Calculated properties

- amorphous InGaZnO4, Zn atom (bonded to 4 O; 3.84 Å from the defect) at interstitial H (charge +1; as a hydroxyl; nearest metals Zn at 2.5 Å, Zn at 2.5 Å, In at 2.6 Å, Zn at 2.7 Å and Ga at 3.1 Å): r2SCAN (remark: not checked against measurements; a learned potential made the glass; includes a lasting rearrangement of the glass; without the cell's charged background, about 0.2 eV higher per unit of positive charge; with the core hole its sign may differ) initial-state Zn 1s core-level binding energy shift relative to the Zn average in the defect-free film -0.10 eV, initial-state contribution to the Zn 1s binding energy shift, referenced to the same atom with no defect present -0.13 eV
- amorphous oxide of In and Zn in the atomic ratio 1:3, Zn atom (bonded to 4 O; 3.52 Å from the defect) at an O vacancy holding one H (charge +1; as H on metal; the missing O was bonded to 1 In and 3 Zn; nearest metals Zn at 1.9 Å, Zn at 2.0 Å, In at 2.3 Å, Zn at 2.4 Å and Zn at 3.1 Å): r2SCAN (remark: not checked against measurements; a learned potential made the glass; without the cell's charged background, about 0.2 eV higher per unit of positive charge; with the core hole its sign may differ) initial-state Zn 1s core-level binding energy shift relative to the Zn average in the defect-free film -0.23 eV, initial-state contribution to the Zn 1s binding energy shift, referenced to the same atom with no defect present 0.01 eV
- amorphous In-Ga-Zn oxide (In:Ga:Zn = 5:1:6), Zn atom (with a share of the trapped electrons; neighbours O at 1.90, 1.93 and 2.05 Å; nearest metal In at 2.64 Å; 4.1 Å from the defect) at interstitial H (charge -1; as a hydroxyl; nearest metals Zn at 2.1 Å, In at 2.4 Å, Zn at 2.5 Å, Zn at 2.6 Å and Zn at 2.9 Å): r2SCAN (remark: not checked against measurements; a learned potential made the glass; the structure isn't a minimum in HSE06; it may ionize in a larger cell; metals trap two of the electrons, and in HSE06 such forms are almost never as stable as charge +1; includes a lasting rearrangement of the glass; without the cell's charged background, about 0.2 eV higher per unit of positive charge; with the core hole its sign may differ) initial-state Zn 1s core-level binding energy shift relative to the Zn average in the defect-free film 0.44 eV, initial-state contribution to the Zn 1s binding energy shift, referenced to the same atom with no defect present 0.52 eV
- amorphous In-Zn oxide (In:Zn = 1:1), Zn atom (bonded to 3 O; to 4 O without the defect; 2.72 Å from the defect) at interstitial H (charge -1; as a hydroxyl; nearest metals In at 2.6 Å, In at 2.6 Å, Zn at 2.7 Å, In at 2.7 Å and Zn at 2.7 Å): r2SCAN (remark: not checked against measurements; a learned potential made the glass; the structure isn't a minimum in HSE06; it may ionize in a larger cell; metals trap two of the electrons, and in HSE06 such forms are almost never as stable as charge +1; includes a lasting rearrangement of the glass; without the cell's charged background, about 0.2 eV higher per unit of positive charge; with the core hole its sign may differ) initial-state Zn 1s core-level binding energy shift relative to the Zn average in the defect-free film 0.74 eV, initial-state contribution to the Zn 1s binding energy shift, referenced to the same atom with no defect present 0.20 eV
- amorphous indium gallium zinc oxide with an atomic ratio of In:Ga:Zn = 1:1:4, Zn atom (bonded to 3 O and 1 H; to 4 O without the defect; 1.73 Å from the defect) at an O vacancy holding one H (charge +1; as H on metal; the missing O was bonded to 1 Ga and 2 Zn; nearest metals Ga at 1.7 Å, Zn at 1.9 Å, Zn at 2.9 Å, Ga at 3.4 Å and Zn at 3.4 Å): r2SCAN (remark: not checked against measurements; a learned potential made the glass; without the cell's charged background, about 0.2 eV higher per unit of positive charge; with the core hole its sign may differ) initial-state Zn 1s core-level binding energy shift relative to the Zn average in the defect-free film 0.81 eV, initial-state contribution to the Zn 1s binding energy shift, referenced to the same atom with no defect present 0.99 eV
- amorphous oxide of Ga and Zn in the atomic ratio 1:2, Zn atom (bonded to 4 O; to 5 O without the defect; 3.85 Å from the defect) at an O vacancy (charge 0; the missing O was bonded to 2 Ga and 1 Zn; nearest metals Ga at 1.6 Å, Ga at 1.6 Å, Zn at 2.9 Å, Zn at 3.4 Å and Zn at 3.4 Å): r2SCAN (remark: not checked against measurements; a learned potential made the glass; includes a lasting rearrangement of the glass; with the core hole its sign may differ) initial-state Zn 1s core-level binding energy shift relative to the Zn average in the defect-free film 0.44 eV, initial-state contribution to the Zn 1s binding energy shift, referenced to the same atom with no defect present 0.12 eV
- amorphous oxide of Ga and Zn in the atomic ratio 1:1, Zn atom (bonded to 4 O; 3.60 Å from the defect) at an O vacancy holding one H (charge -1; as H on metal; the missing O was bonded to 2 Ga and 2 Zn; nearest metals Ga at 1.5 Å, Ga at 1.6 Å, Zn at 1.9 Å, Zn at 2.4 Å and Zn at 2.9 Å): r2SCAN (remark: not checked against measurements; a learned potential made the glass; metals trap two of the electrons, and in HSE06 such forms are almost never as stable as charge +1; without the cell's charged background, about 0.2 eV higher per unit of positive charge; with the core hole its sign may differ) initial-state Zn 1s core-level binding energy shift relative to the Zn average in the defect-free film 0.00 eV, initial-state contribution to the Zn 1s binding energy shift, referenced to the same atom with no defect present 0.01 eV
- amorphous indium gallium zinc oxide with an atomic ratio of In:Ga:Zn = 1:1:2, Zn atom (bonded to 3 O; to 4 O without the defect; 1.69 Å from the defect) at an O vacancy (charge 0; the missing O was bonded to 2 In and 2 Zn; nearest metals Zn at 1.7 Å, In at 2.0 Å, In at 2.1 Å, Zn at 2.4 Å and In at 3.2 Å): r2SCAN (remark: not checked against measurements; a learned potential made the glass; with the core hole its sign may differ) initial-state Zn 1s core-level binding energy shift relative to the Zn average in the defect-free film 0.50 eV, initial-state contribution to the Zn 1s binding energy shift, referenced to the same atom with no defect present 0.68 eV
- amorphous In-Ga-Zn oxide (In:Ga:Zn = 2:1:2), Zn atom (neighbours O at 1.93, 2.01 and 2.03 Å; H at 1.67 Å; nearest metal Zn at 2.74 Å; 1.67 Å from the defect) at an O vacancy holding one H (charge +1; as H on metal; the missing O was bonded to 1 In, 1 Ga and 2 Zn; nearest metals Zn at 2.0 Å, Zn at 2.0 Å, Ga at 2.2 Å, In at 2.9 Å and Zn at 3.1 Å): r2SCAN (remark: not checked against measurements; a learned potential made the glass; includes a lasting rearrangement of the glass; without the cell's charged background, about 0.2 eV higher per unit of positive charge; with the core hole its sign may differ) initial-state Zn 1s core-level binding energy shift relative to the Zn average in the defect-free film 1.00 eV, initial-state contribution to the Zn 1s binding energy shift, referenced to the same atom with no defect present 0.81 eV